Calculated properties

Na2TaNbO6 [R3, No. 146], biaxially strained by +2% in the (0001) plane, cell otherwise fixed; AM05 (remark: doubtful); harmonic average of the effective mass of holes over crystal directions 2.962 m0
ScNb3 [P2/m, No. 10], uniaxial strain ∥ [100]: -2%; DFT (PBE); density of electronic states g(E) within roughly 0.2 eV on either side of the Fermi level 1.300 states/eV per atom; σ (uniaxial, tension positive) -1.553 GPa